First-principles data

formula & space group & case & theory & remark & formation energy [eV] \\
\hline
SnInRu$_2$ & P4/mmm & neutral tin vacancy defect, 32-atom simulation cell, with respect to the elemental phases & GGA-PBEsol & doubtful & 3.42 \\
Sn$_2$AuZr$_6$ & P31m & neutral zirconium vacancy defect (13-fold site), 27-atom simulation cell, with respect to the elemental phases & GGA-PBEsol & - & 3.12 \\
NiAu2In & P4/mmm & neutral Ni vacancy, 32-atom cell, from the pure elements & optPBE-vdW & doubtful: it includes the strain energy of another functional's geometry & -0.05 \\
ZnCo$_2$Y & R3m & neutral zinc interstitial, 32-atom simulation cell, with respect to the elemental phases & GGA-PBEsol & - & 0.29 \\
SnCdPb$_2$Te$_4$ & R3m & neutral cadmium antisite on the tellurium site (next to 3 Cd and 3 Pb), 32-atom simulation cell, with respect to the elemental phases & DFT-LDA & doubtful: it includes the strain energy of another functional's geometry & 1.75 \\
Sn$_2$S$_3$ & - & neutral sulfur vacancy defect (4-fold site) in a sheet, 30-atom cell, S-rich growth conditions & GGA-PBEsol & - & 1.67 \\
Al$_4$TaHf & F$\bar{4}$3m & neutral aluminum vacancy defect, 24-atom simulation cell, with respect to the elemental phases & r2SCAN-L & - & 0.46 \\
ZnCd$_3$SSe$_3$ & Pm & neutral zinc antisite on the cadmium site (site 3 of 3), 32-atom simulation cell, with respect to the elemental phases & r2SCAN+D3(BJ) & - & -0.05 \\
Rb2Na3Br5 & C2/m & neutral Rb vacancy, 30-atom cell, from the pure elements & r2SCAN meta-GGA & - & 5.21 \\
GaIn$_3$P$_2$As$_2$ & Fmm2 & neutral phosphorus vacancy defect, 32-atom simulation cell, with respect to the elemental phases & GGA-PBEsol & - & 2.42 \\
Pd$_3$Te$_2$ & R32 & neutral palladium antisite on the tellurium site, 35-atom cell, Pd-rich growth conditions & PET-MAD-S 1.6 (machine-learned potential) & - & 1.59 \\
Cd5Zn5S8Se2 & Cm & neutral Zn vacancy (site 5 of 5), 40-atom cell, from the pure elements & r2SCAN meta-GGA & - & 4.47 \\
Nb5W4Al & P4/mmm & neutral W vacancy (14-fold site), 40-atom cell, from the pure elements & PET-OMAD-S (machine-learned potential) & - & 2.42 \\
Rh$_2$TaMg & I4/mmm & neutral rhodium vacancy defect, 32-atom simulation cell, with respect to the elemental phases & BEEF-vdW & doubtful: it includes the strain energy of another functional's geometry & 2.57 \\
Al$_5$Ir & I4/mcm & neutral iridium vacancy defect, 48-atom cell, Al-rich growth conditions & optB88-vdW & doubtful: it includes the strain energy of another functional's geometry & 0.86 \\
SnGa$_3$V$_{12}$ & Pmmm & neutral vanadium antisite on the gallium site (site 1 of 2), 32-atom simulation cell, with respect to the elemental phases & MS-PBEl & doubtful: it includes the strain energy of another functional's geometry & 0.46 \\
Ni$_3$Ba$_2$NaO$_6$ & Fmmm & neutral barium vacancy defect (10-fold site), 24-atom simulation cell, with respect to the elemental phases & GGA-PBEsol & - & 6.75 \\
ScTaC2 & Pmmn & neutral Ta vacancy, 32-atom cell, from the pure elements & GGA-PBEsol & - & 9.54 \\
GaPdF$_6$ & P$\bar{1}$ & neutral gallium vacancy defect, 32-atom simulation cell, with respect to the elemental phases & GGA-PBEsol & - & 7.31 \\
Ga$_2$CuMg$_6$ & P$\bar{6}$2m & neutral gallium vacancy defect, 27-atom simulation cell, with respect to the elemental phases & r2SCAN meta-GGA & doubtful & 0.93 \\
AlYSi & P31m & neutral silicon vacancy defect (next to 3 Al and 6 Y), 27-atom simulation cell, with respect to the elemental phases & SevenNet-0 (machine-learned potential) & - & 1.20 \\
Ag2Cu3NiSn2 & Pm & neutral Cu-on-Ag antisite (next to 2 Ag, 6 Cu and 4 Sn), 32-atom cell, from the pure elements & PET-OMat-S (machine-learned potential) & - & -0.17 \\
SrBaSi & Pnma & neutral strontium vacancy defect, 24-atom simulation cell, with respect to the elemental phases & HSE06 hybrid DFT & doubtful: it includes the strain energy of another functional's geometry & 2.54 \\
SnAg$_3$Mg$_4$ & R$\bar{3}$m & neutral tin vacancy defect, 32-atom simulation cell, with respect to the elemental phases & HSE06 hybrid DFT & doubtful: it includes the strain energy of another functional's geometry & 0.50 \\